{"formula": "AuPdPtMg", "sg": "Pmmm, no. 47", "case": "Mg-site Cd, 1/8 substitution", "xc": "PET-OMAD-S (machine-learned potential)", "substitution energy [eV]": 1.17}
{"formula": "AlCd2ZnPt4", "sg": "Fmm2, no. 42", "xc": "r²SCAN", "volumetric mass density [g cm⁻³]": 14.52, "⟨d_NN⟩ [Å]": 2.748, "mean Zn–neighbor distance (12 nearest neighbors) [Å]": 2.836, "mean Cd–neighbor distance (12 nearest neighbors) [Å]": 2.817}
{"formula": "Y3Mg4Sr", "sg": "P4/mmm, no. 123", "case": "Mg-site Li, 1/16 substitution", "xc": "WC", "remark": "doubtful: it includes the strain energy of another functional's geometry", "substitution energy [eV]": 0.40}
{"formula": "WV", "sg": "P4/nmm, no. 129", "xc": "r²SCAN", "formation enthalpy [eV/atom]": -0.07}